Simulation summary

r2SCAN+rVV10 run on UP2S7 [Fddd] finished: bulk modulus B0 = 18 GPa
r²SCAN run on V2W5 [C2/m] finished: elastic constant C11 = 465 GPa, elastic constant C12 = 183 GPa, elastic constant C13 = 203 GPa, elastic constant C22 = 487 GPa, elastic constant C23 = 184 GPa, elastic constant C33 = 468 GPa